Crystal  Symmetry  System  Theory  Remark  EA [eV]
1T-SnSSe  -  isolated sheet, 1 layer  PBE+D3(BJ)  doubtful  5.36
AlBN₂(112̄0)  P3m1, #156  4.3 Å film  DFT (LDA)  -  3.44
Sb₃GaSe₄Te₂  -  isolated sheet  TPSS  doubtful  4.65
CaMgO₄(001)  P2₁/c, #14  10.3 Å film  HSE06@PBE  -  1.02
InI  -  film, in (001) orientation,, about 12 Å thick, with Tl for the outermost In  DFT (r2SCAN)  -  3.28
BaPbSSe  R3m  (11-20) surface, 4.5 Å film  WC  -  1.62
zinc-blende BP(110)  F4̄3m, #216  9.6 Å film  hybrid DFT (HSE06)  -  4.75
InAl2Sb3  P3m1  (11-20) surface, 4.5 Å film  HSE06@PBE  -  3.46
CrOCl  Pmmn, #59  isolated sheet, 1 layer  rev-vdW-DF2  -  5.15
InAlPAs  R3m  (11-20) surface, 4.1 Å film  DFT-PBE  -  3.62
InN  -  film, in (112̄0) orientation,, about 7 Å thick  RPBE  -  4.62
HfSn3S8  -  sheet  DFT (r2SCAN)  -  5.77